Calculated properties

Q: What does HSE06+D3(BJ) give for 1T-TiTe2 in P-3m1 (+1% uniaxial strain along [1-100])?
A: The DOS near E_F (about ±0.2 eV) is 0.321 states/eV per atom, the mean Fermi speed is 5.307 10⁵ m/s, the strain energy per atom is 0.739 meV atom⁻¹ and the tension-positive uniaxial stress is 0.979 GPa.

Task: estimate the rMGGAC result for hexagonal Al3Cu2La in P6/mmm, hexagonal.
Answer: DOS near E_F (about ±0.2 eV) 0.256 states/eV per atom

Q: What does hybrid DFT (HSE06) give for orthorhombic Nb2Ta2CN in Imm2, orthorhombic (at the lattice parameters of Ta2Mo2CN)?
A: The DOS near E_F (about ±0.2 eV) is 0.591 states/eV per atom.

Q: What does r²SCAN+SOC give for tetragonal InAgAuPd in I-4m2, tetragonal (-3.6% biaxial (100) strain at constant perpendicular cell length)?
A: The DOS near E_F (about ±0.2 eV) is 0.333 states/eV per atom, the mean Fermi speed is 10.49 10⁵ m/s, the strain energy per atom is 45.15 meV atom⁻¹ and the mean in-plane stress (negative in compression) is -12.97 GPa.

Task: estimate the optB88-vdW result for monoclinic In3MgBa2 in Cm, monoclinic (pressure: 2 GPa).
Answer: DOS near E_F (about ±0.2 eV) 0.572 states/eV per atom

Task: estimate the DFT (LDA) result for trigonal WSi2C3 in P3m1, trigonal.
Answer: DOS near E_F (about ±0.2 eV) 0.258 states/eV per atom

Task: estimate the HISS result for tetragonal AlPdMg5 in P4/mmm, tetragonal.
Answer: DOS near E_F (about ±0.2 eV) 0.283 states/eV per atom, Voigt–Reuss–Hill shear modulus 33.24 GPa, modulus of elasticity (Hill average) 82.44 GPa, elastic stiffness coefficient c11 100.0 GPa, elastic stiffness coefficient c12 18.51 GPa and elastic stiffness coefficient c13 40.11 GPa

Q: What does hybrid DFT (HSE06) give for D03 triiron aluminide (+3.6% (111) biaxial strain)?
A: The DOS near E_F (about ±0.2 eV) is 0.362 states/eV per atom, the spin polarization near the Fermi level is -32.32 %, the highest spin moment of any atom is 3.019 μB, the strain energy per atom is 5.974 meV atom⁻¹ and the mean in-plane stress (negative in compression) is 6.622 GPa.
Measurements on unstrained Fe3Al (D03, Fm-3m) find an ordered moment of 1.46 μB (for Fe, Fe1 site).

Q: What does r²SCAN+SOC give for orthorhombic Nb2TiC2 in Immm, orthorhombic?
A: The DOS near E_F (about ±0.2 eV) is 0.443 states/eV per atom.

Q: What does DFT-PBEsol give for Sc4P3Se in I4/mmm?
A: The DOS near E_F (about ±0.2 eV) is 0.229 states/eV per atom, the Voigt–Reuss–Hill shear modulus is 69.91 GPa, the modulus of elasticity (Hill average) is 170.8 GPa, the elastic stiffness coefficient c11 is 245.2 GPa, the elastic stiffness coefficient c12 is 31.18 GPa and the elastic stiffness coefficient c13 is 32.06 GPa.

Q: What does DFT (LDA) give for BaZnSnSi2 in I-4m2?
A: The DOS near E_F (about ±0.2 eV) is 0.410 states/eV per atom.

Task: estimate the MS1 result for Zr2TaNbGe2 in P-4m2.
Answer: DOS near E_F (about ±0.2 eV) 0.390 states/eV per atom

Task: estimate the HISS result for tetragonal RuNb3 in P4/mmm, tetragonal.
Answer: DOS near E_F (about ±0.2 eV) 0.389 states/eV per atom and mean Fermi speed 7.000 10⁵ m/s

Task: estimate the optPBE-vdW result for tetragonal InAuAg2 in P4/mmm, tetragonal.
Answer: DOS near E_F (about ±0.2 eV) 0.309 states/eV per atom, mean Fermi speed 11.64 10⁵ m/s, Voigt–Reuss–Hill shear modulus 17.43 GPa, modulus of elasticity (Hill average) 48.83 GPa, elastic stiffness coefficient c11 97.81 GPa and elastic stiffness coefficient c12 85.20 GPa

Q: What does hybrid DFT (HSE06) give for Nb2MoRu4Ag in P4/mmm?
A: The DOS near E_F (about ±0.2 eV) is 0.458 states/eV per atom.

Task: estimate the hybrid DFT (HSE06) result for RbCo2P2 in I4/mmm (on the lattice of CsCo2P2).
Answer: DOS near E_F (about ±0.2 eV) 0.219 states/eV per atom

Q: What does r²SCAN-L give for trigonal Al2CuNiCo in P3m1, trigonal (+4.5% shear deformation between [0001] and [1-100])?
A: The DOS near E_F (about ±0.2 eV) is 0.571 states/eV per atom, the strain energy per atom is 4.037 meV atom⁻¹ and the shear stress σ_s is 2.248 GPa.

Q: What does hybrid DFT (HSE06) give for cubic WVNbZr in F-43m, cubic (at the lattice parameters of TiNbVW)?
A: The DOS near E_F (about ±0.2 eV) is 1.025 states/eV per atom and the mean Fermi speed is 5.411 10⁵ m/s.

Q: What does mBEEF give for tetragonal InAl8 in I4/mmm, tetragonal (remark: doubtful)?
A: The DOS near E_F (about ±0.2 eV) is 0.381 states/eV per atom.

Task: estimate the DFT-PBEsol result for orthorhombic In2Ba in Imma, orthorhombic.
Answer: DOS near E_F (about ±0.2 eV) 0.224 states/eV per atom

Task: estimate the r²SCAN+rVV10 result for tetragonal Au2NiSi in I4/mmm, tetragonal.
Answer: DOS near E_F (about ±0.2 eV) 0.504 states/eV per atom and mean Fermi speed 6.126 10⁵ m/s

Q: What does TM give for Ti3S2Se4 in P-3m1?
A: The DOS near E_F (about ±0.2 eV) is 0.268 states/eV per atom.

Task: estimate the DFT-PBEsol result for InRh2Si in P4/mmm (on the lattice of MgRh2Si).
Answer: DOS near E_F (about ±0.2 eV) 0.407 states/eV per atom, mean Fermi speed 4.746 10⁵ m/s, free-carrier plasma energy averaged over all directions 5.351 eV, Drude plasma frequency for light polarized in the basal plane 5.234 eV, c-axis Drude plasma frequency 5.578 eV and ⟨ρλ⟩ (orientational average) 11.97 10⁻¹⁶ Ω m²

Q: What does DFT (r2SCAN) give for tetragonal Pt2Ta in I4/mmm, tetragonal?
A: The DOS near E_F (about ±0.2 eV) is 0.376 states/eV per atom and the mean Fermi speed is 5.543 10⁵ m/s.